crystal; symmetry; system; theory; result
InNbO4; C2/m; -; HSE; "lattice parameter a 13.24 Å; lattice parameter b 3.871 Å; lattice constant c 6.950 Å; density 5.308 g cm⁻³; mean nearest-neighbour (NN) spacing 1.932 Å; lattice parameter β (conventional cell) 107.3 °"
Cd4AlZn7S12; P3m1; far configuration; r²SCAN; "lattice parameter a 7.819 Å; lattice constant c 19.70 Å; closest separation of the Al atom pair 6.935 Å"
ZrCuSi2; P4/nmm; -; GGA-PBEsol; "lattice parameter a 3.680 Å; lattice constant c 8.947 Å; density 5.781 g cm⁻³; mean nearest-neighbour (NN) spacing 2.533 Å; minimum atomic pair distance r_min 2.399 Å"
CaS2; Immm; -; HSE; "lattice parameter a 5.073 Å; lattice parameter b 5.097 Å; lattice constant c 5.460 Å; density 2.451 g cm⁻³; mean nearest-neighbour (NN) spacing 2.376 Å; average distance from S to the nearest atom 2.101 Å"